crystal  symmetry  functional  D(E) averaged from about 0.2 eV below to about 0.2 eV above E$_{F}$ [states/eV per atom]  Fermi velocity averaged over the Fermi surface [10⁵ m/s]
TiMo$_{3}$  Fm$\bar{3}$m, no. 225  DFT-LDA  0.744  6.058